First-principles data

According to RPBE, Si (#227) (under a constant hydrostatic pressure of 8 GPa, in tension along [111], other stresses relaxed, stress and strain counted from the hydrostatic state) (remark: not checked against measurements) has an ideal tensile strength (first peak of the true stress) of 26.4 GPa and an engineering tensile strain at the peak stress of 22.5 %.
At the RPBE level, an ordered alloy with Sc on 1 of 8 Ga sites in GaAs (F-43m) (neutral Ga7ScAs8 cell of symmetry F-43m, in tension along [111], other stresses relaxed) (remark: not checked against measurements; earlier instabilities weren't tested) shows an ideal tensile strength (first peak of the true stress) of 7.83 GPa, an engineering tensile strain at the peak stress of 12.5 % and a change in the ideal tensile strength from the pure host's of -18.1 %.
At the DFT-r2SCAN level, aluminum nitride (AlN) (#186) (wurtzite structure, in tension along [10-11], other stresses relaxed) (remark: this method missed its lab check) shows an ideal tensile strength (first peak of the true stress) of 46.5 GPa and a ratio of the ideal strength to the Young's modulus of 0.147.
According to DFT-r2SCAN, the Σ5 (310)[001] symmetric tilt grain boundary in bcc Mo (pulled along its normal at 0 K with the lateral lattice held, 26-site bicrystal 3.2 Å across at its narrowest with boundaries 13 Å apart, 450 eV cutoff) (remark: not checked against measurements; usually a few % past an instability) has an ideal tensile strength (the highest normal stress) of 34.6 GPa.